Compound  Space group  Theory  Result
NaErS2  No. 166  r2SCAN  E(VB) − E(VB−1) 0.00 eV
Li4Y3ScS8  No. 166  r2SCAN shifted to the HSE06 gap  index of refraction at 589 nm for light polarized perpendicular to the c-axis 2.52; refractive index along the c axis at 589 nm 2.39
SrCa2Rh  No. 62  r2SCAN  Rh 4d orbital occupancy per atom 9.1; DOS-weighted average of E − E_F over occupied Rh 4d states -1.70 eV
CaB2S4  No. 148  r2SCAN  bulk/shear modulus ratio 2.82; longitudinal sound velocity 4.61 km/s; transverse elastic wave velocity v_t 2.26 km/s; mean sound speed 2.54 km/s; characteristic Debye temperature Θ 275 K; minimum lattice thermal conductivity 0.67 W/(m K)
Ca2Au3Ga4Bi  No. 115  r2SCAN  worst-axis ρ_0λ 34.7 ×10⁻¹⁶ Ω m²
Li4CoTiO6  No. 5  r2SCAN+U shifted to the HSE06 gap  direct optical absorption onset E_onset at 1 μm⁻¹ 3.07 eV; calculated blueshift of the absorption onset from the bandgap 0.11 eV; direct optical absorption onset E_onset at 10 μm⁻¹ 3.48 eV; direct-transition absorption coefficient α(589 nm) 0.00 per μm; limiting efficiency of a 0.5-micrometre-thick solar cell based on the direct absorption spectrum 3.7 %
MgTi2Ga2  No. 127  r2SCAN  mean atoms-in-molecules (AIM) charge on Mg 1.49 e; mean atoms-in-molecules (AIM) charge on Ti 1.05 e; mean atoms-in-molecules (AIM) charge on Ga -1.79 e
Ba2Pd3AuGe4  No. 115  r2SCAN  ħω_p (intraband, unscreened) 4.34 eV; smallest principal Drude plasma energy ħω_p 2.52 eV; lowest plasmon excitation energy 12.17 eV; plasmonic quality factor −ε_1/ε_2 at 633 nm 0.78; solar absorptance α_s (opaque) 37 %; daylight transmittance of a 10 nm film 41 %